NaGdSe2 (space group R-3m, no. 166), -0.8% isotropic strain within the (0001) plane; mTASK; total magnetic moment per atom 1.75 μB/atom
PdNi2Al (space group P4/mmm, no. 123), -1% strain applied along the [001] axis; DFT-LDA; average DOS within approximately ±0.2 eV of the Fermi level 1.051 states/eV per atom; average vF 2.407 10⁵ m/s; electron spin polarization in an energy window around EF -20.49 %; largest local magnetic moment (spin contribution) 0.208 Bohr magnetons
Hf2Zr4BC3 (space group C2, no. 5); PET-OMAD-S (machine-learned potential); polycrystalline shear modulus in the Voigt-Reuss-Hill approximation 91.79 GPa; Hill-averaged Young's modulus 226.6 GPa; highest zone-center phonon frequency of the computed cell 587.2 cm^-1; HfZr2C2–HfZr2B2 mixing energy (Immm endmembers as reference) 7.121 meV per atom; Poisson's ratio νH in the Hill approximation 0.234; vL (polycrystal) 5.670 km s⁻¹
Hf3S5Se (space group Cm); PET-MAD-S 1.6+D3(BJ) (machine-learned potential); atomic volume 22.9 Å³ per atom
TlSbS3 (space group Cmc21, no. 36); PET-OMat-S+D3(BJ) (machine-learned potential); polycrystalline shear modulus in the Voigt-Reuss-Hill approximation 20.84 GPa; Hill-averaged Young's modulus 52.59 GPa; Poisson's ratio νH in the Hill approximation 0.262
NaLi2S9 (space group Imm2); DFT (PBEsol); lowest ω_opt(Γ) (< 0 if imaginary) 54.11 cm^-1
ordered Ga0.8Al0.2P0.8Sb0.2 (space group Imm2, no. 44); HSE06 hybrid DFT; unit-cell parameter a 3.955 Å; length of lattice vector b 19.83 Å; lattice parameter c 5.593 Å; calculated density 4.176 g/cm^3; ⟨dNN⟩ 2.393 Å; smallest first-neighbour distance of phosphorus 2.362 Å
NiYSe (space group Amm2, no. 38); DFT-LDA; atomic volume 17.0 Å³ per atom